Calculated properties

r²SCAN molecular dynamics run on reconstructed, initially unterminated m-HfO₂(001) with S substituting for O (0.9 per nm²), recoil ejection of S from the surface, kick along the outward normal to the S atom, which has 3 S-Hf bonds to the surface and is outermost, 1.06 nm² cell at 0 K, one trajectory after a recoil of 8.566 eV finished: height of the S atom above its initial position at 7.62 fs = 0.54 Å, height of the S atom above its initial position at 15.91 fs = 1.07 Å, height of the S atom above its initial position at 23.9 fs = 1.51 Å, height of the S atom above its initial position at 35.81 fs = 2.04 Å, height of the S atom above its initial position at 51.76 fs = 2.55 Å, height of the S atom above its initial position at 69.76 fs = 3.02 Å
PBEsol on r²SCAN geometries run on TiC [Fm3̄m], Rh diffusing by the vacancy mechanism, on Ti's site, paired with a vacancy of Ti (remark: not checked against measurements; an upper bound; a lower path may be missing; activation energies built on it missed their lab check) finished: migration barrier in all three dimensions = 5.54 eV, peak energy of the highest impurity–vacancy exchange step, measured from the most strongly bound impurity–vacancy pair = 4.70 eV
ωB97M-V//r²SCAN+rVV10 with a CCSD(T) cluster correction run on amorphous SiO₂ surface bearing 4.1 OH per square nanometre, etch step (*O)2SiF2 + HF(g) + NH3(g) → (*O)SiF3 + *OH + NH3(g) (HF breaking the Si-O back bond, with NH3 as the proton's relay), at a site where one Si atom starts bonded to F at 1.58, F at 1.58, O at 1.59, O at 1.61 Å, 1.45 nm² cell (remark: r2SCAN+rVV10 missed its lab check on barriers; a barrierless path may exist; a better way to the gas may need less; a higher saddle may lie on the way; one patch of a glass that a learned potential made; one site of one small amorphous model; the reference surface relaxed to a lower form; the saddle covers only a later part of the step; the surface is metastable, as it has a lower form) finished: effective activation energy Ea,eff (largest uphill climb from any state to a later one, desorption included) = 1.45 eV
harmonic transition-state theory on rev-vdW-DF2 run on splitting of surface-bound HI into hydrogen and iodine adatoms on the (0001) face of ruthenium precovered with 11.8 oxygen atoms per square nanometer, 1.02 nm² cell (remark: this method missed its lab check on clean surfaces' barriers; any barrier to entering the layer is left out; the saddle is mainly another motion than the bond's breaking) finished: log10 of the unblocked reaction probability per gas-surface encounter at 300 °C (no blocking by the layer) = 0.0
PBEsol on HSE06 geometries run on rutile GeO₂ [P4₂/mnm], Ga_{Ge} defect, charge 0, spin 1/2, about Cs symmetry, nucleus: Ge with 6 O at 1.83 to 2.00 Å, 2.0 Å from the atom with the most spin (remark: the isotropic part lacks core polarization) finished: a_iso(⁷³Ge) = 4.97 MHz, uniaxial part (A∥ − A_iso)/2 of the Ge-73 hyperfine tensor = 0.09 MHz
B3LYP-D4/C-PCM with no outer waters run on [Hg(C₅H₇O₂)(OH)](aq), linear, singlet, ligand bound by 1 C; ligand, in any protonation state: acetylacetonate finished: Hg–ligand bond length (C donor) = 2.125 Å, d(Hg–OH) = 2.031 Å
PBEsol run on interstitial C at the Σ7 (321)[-111] symmetric tilt grain boundary in bcc W, one C atom per 0.38 nm² of boundary, pulled along its normal at 0 K with the lateral lattice held, 60-site bicrystal 5.5 Å across at its narrowest with boundaries 13 Å apart (remark: not checked against measurements; too small to tell from the scatter between runs) finished: ideal tensile strength change vs. pristine GB = 4.4 %
rev-vdW-DF2 run on clean NiAl(110), ordered monolayer of the amine C18H39N (R-NH2 → RNH2*, R = octadecyl), 3.46 molecules per nm², 2 per cell finished: number of gauche dihedrals in the tail chains = 0 per cell, mean number of adsorbate–substrate bonds = 1 per molecule, avg. bond length, adsorbate N to substrate Al = 2.13 Å